Computed values

formula & space group & system & theory & remark & result \\
\hline
two α-In$_2$Se$_3$-type In$_2$S$_3$ layers, the upper one fourfold side down and the lower one fourfold side up, sliding from AcBbA BcCaB to AcBbA CaAbC stacking & - & biaxial strain of +2%, stacking sequence read from the bottom up, capital letters denote anions & rev-vdW-DF2 & not checked against measurements; a layer's own planes slip at some shifts, so it may keep its form only by symmetry; this method probably binds layers somewhat too strongly & interlayer binding energy 15.71 meV Å⁻² \\
monoclinic HfO2 & P21/c & Nb on Hf's site next to a vacancy of O, charge -2, spin 1/2, on the O site with 4 Hf at a mean 2.20 Å, about C1 symmetry, nucleus: Hf with 6 O at 2.07 to 2.26 Å, 3.14 Å from the atom with the most spin & r²SCAN on HSE06 geometries & hardly checked against measurements for such a metal; the isotropic part lacks core polarization & isotropic hyperfine coupling constant of ¹⁷⁷Hf -34.7 MHz; dipolar ¹⁷⁷Hf hyperfine coupling constant T (A∥ = a$_{iso}$ + 2T) -1.28 MHz \\
hydroxylated wurtzite ZnO(0001) surface with a bridging OH density of 5.6 nm⁻² & - & reaction O-SnI3* + H2O → O-SnI2(OH)* + HI (co-reactant's ligand exchange; following O-H* + SnI4 → O-SnI3* + HI; the grafted Sn is bonded to two O of the surface; one surface proton has also moved), cell cross-section 1.08 nm² parallel to the surface & ωB97M-V//r²SCAN+rVV10 & not checked against measurements; other bonds change too; the polar slab has an unscreened field & reaction energy after desorption of the gaseous product, relative to the separated reactants 1.26 eV; reaction energy excluding product desorption (separated reactants to adsorbed products) 0.85 eV; ΔE$_{des}$ of the gaseous product 0.41 eV \\
zinc-blende AlAs & F-43m & Cr on Al's site, net spin 2 μB at charge +1 and 3 μB at charge 0 & DD-r²SCAN & may be a broken-symmetry spin state; such values missed their lab check & emission bandwidth at 0 K for electron capture by a center of charge +1 0.15 eV; emission linewidth at 0 K for hole capture by the 0 charge state 0.14 eV \\
bixbyite indium oxide & - & ruthenium atom occupying an indium lattice site (RuIn), charge +1, spin 1, on the In site with 6 O at a mean 2.18 Å, about Ci symmetry, nucleus: In with 6 O at 2.13 to 2.25 Å, 3.35 Å from the atom with the most spin, mean of 2 alike & DFT-HSE06 & - & quadrupolar coupling constant C$_Q$ of ¹¹⁵In 139 MHz; EFG asymmetry parameter η 0.65; Voronoi spin population of the atom 0.000 electrons \\
amorphous oxide of In and Zn in the atomic ratio 2:1 & - & O atom (bonded to 2 In and 2 Zn; 3.39 Å from the defect) at interstitial H (charge +1; as a hydroxyl; nearest metals In at 2.6 Å, In at 2.7 Å, In at 3.0 Å, In at 3.1 Å and In at 3.1 Å) & DFT-r2SCAN & not checked against measurements; a learned potential made the glass; includes a lasting rearrangement of the glass; without the cell's charged background, about 0.2 eV higher per unit of positive charge; with the core hole its sign may differ & initial-state O 1s core-level binding energy shift relative to the O average in the defect-free film 0.27 eV; defect-induced initial-state shift in the O 1s binding energy of the same atom 0.16 eV \\
amorphous oxide with a metal composition of In:Ga:Zn = 1:1:2 & - & O atom (bonded to 2 Ga and 1 Zn; 3.10 Å from the defect) at an O vacancy with one H 3.7 Å away (charge -1; as H on metal; the missing O was bonded to 2 Ga and 1 Zn; the metals nearest to the vacant site are Zn at 1.4 Å, In at 1.9 Å, Zn at 2.3 Å, Ga at 3.0 Å and Zn at 3.3 Å) & DFT-r2SCAN & not checked against measurements; a learned potential made the glass; metals trap two of the electrons, and in HSE06 such forms are almost never as stable as charge +1; without the cell's charged background, about 0.2 eV higher per unit of positive charge; with the core hole its sign may differ & initial-state O 1s core-level binding energy shift relative to the O average in the defect-free film 0.22 eV; defect-induced initial-state shift in the O 1s binding energy of the same atom -0.10 eV \\
amorphous SiO2 with 4.1 OH per nm² & - & band of the O-H stretch of weakly hydrogen-bonded OH bonded to Si (one mode per cell) at the reacting site before the step O-H* + (O)2MoCl3* → (O)3MoCl2* + HCl (earlier: MoCl5 binds at O-H and loses Cl as HCl, then the grafted group loses Cl as HCl to another O-H), 1.5 nm² cell & DFT-PBEsol & such values missed their lab check in r2SCAN+rVV10; one small patch, and a learned potential made the glass & harmonic frequency 3438 cm-1 \\
interstitial La in Si-rich a-SiN:H (13 at.% H) & - & charge state +3, averaged over the lowest-energy site in each cell & DFT-r2SCAN & this method missed its lab check; the glass is a bond-switching model & nearest-neighbour distance from La 2.37 Å \\
amorphous oxide of Ga and Zn in the atomic ratio 2:1 & - & Zn atom (bonded to 4 O at 1.92 to 2.09 Å), defect-free, melt-quenched sample 3 & r²SCAN with semicore states & such values missed their lab check; a learned potential made the glass & C_Q (e²qQ/h) of ⁶⁷Zn -15.6 MHz \\
amorphous oxide with a metal composition of In:Ga:Zn = 1:3:6 & - & O atom (bonded to 1 In, 1 Ga and 1 Zn; 2.99 Å from the defect) at an O vacancy holding two H (charge 0; as two H on metals; the missing O was bonded to 1 Ga and 3 Zn; nearest metals Ga at 1.6 Å, Zn at 2.1 Å, Zn at 2.2 Å, Zn at 2.7 Å and Zn at 3.4 Å) & DFT-r2SCAN & not checked against measurements; a learned potential made the glass; with the core hole its sign may differ & initial-state O 1s core-level binding energy shift relative to the O average in the defect-free film -0.36 eV; defect-induced initial-state shift in the O 1s binding energy of the same atom -0.31 eV \\
adsorbed TiF$_2$ on Al-terminated Al$_3$Ti(110) carrying 10.7 pre-adsorbed C per nm² & - & 1.4 nm² of surface per periodic cell & rev-vdW-DF2 & the surface itself rearranges; the layer rearranges into a lower form than its reference; an adsorbed state may be short-lived; the layer has a lower arrangement that the search missed; may include a further rebuilding of the surface & d(Ti_ads–Al_surf), shortest 2.45 Å; shortest titanium-titanium bond from adsorbate to surface 2.92 Å; d(F_ads–Al_surf), shortest 1.79 Å; longest Ti-F bond length in the adsorbate 2.11 Å \\
amorphous oxide of In and Zn in the atomic ratio 1:2 & - & O atom (neighbours Zn at 2.00 Å (which has 3 O), In at 2.11 Å (6 O), In at 2.20 Å (6 O), Zn at 2.38 Å (4 O); 2.7 Å from the defect) at an O vacancy holding two H (charge 0; as two H on metals; the missing O was bonded to 2 In and 2 Zn; nearest metals In at 2.1 Å, Zn at 2.2 Å, Zn at 2.4 Å, In at 2.8 Å and Zn at 3.0 Å) & r²SCAN ΔSCF & not checked against measurements; a learned potential made the glass; includes a lasting rearrangement of the glass & core-electron binding energy shift ΔCEBE of O 1s from the O mean in the defect-free film -0.36 eV \\
NH-terminated TiN(111) (1 ML of NH on the sites of the next N layer) & - & Ti atom (in F3Ti; bonded to 3 F, and to N of the surface) of the adsorbed product of the step N-H* + TiF4 → N-TiF3* + HF, coverage 1.08 × 10¹⁴ cm⁻² & PBEsol ΔSCF on r²SCAN+rVV10 geometries & not checked against measurements; an idealized termination; the product may have lower forms; less sure for a transition metal in a compound & shift in Ti 2p3/2 core ionisation energy (binding energy plus adsorbate-free surface work function) relative to titanium attached to 4 F in TiF$_4$ gas -8.18 eV \\
a Ge dangling bond (backed by two Ge and one O) near the interface of Al2O3 on Ge(001) & - & 0.3 Å into the Ge from interface 2, the lower (001) face of Ge against Al2O3, total charge 0, reaction: Ge-H + HF → Ge-F + H2 & r²SCAN+rVV10 + transition-state theory with a kT/h prefactor & one path at one site in one model; the products have a lower arrangement; not checked against measurements & log10 of the ZPE-corrected reverse rate constant in s⁻¹ at 125 °C 5.7; log10 of the ZPE-corrected reverse rate constant in s⁻¹ at 400 °C 8.9 \\
F* on Al/Cu-terminated η2-CuAl(001) (b < c < a) & - & 1.23 nm² of surface per periodic cell & optB88-vdW//rev-vdW-DF2 & not checked against measurements; the surface itself rearranges & E$_f$ per adsorbate at 6.5 nm⁻² (average, referenced to F$_2$(g)) -4.53 eV \\